First-principles data

Compound & Symmetry & Functional & Remark & 589 nm refractive index & Extinction coefficient κ (λ = 193 nm) \\
\hline
LiRhSe$_{2}$ & P$\bar{3}$m1, No. 164 & MGGAC & doubtful: the k-mesh, or the interpolation on it, may be too coarse & 3.575 & 1.194 \\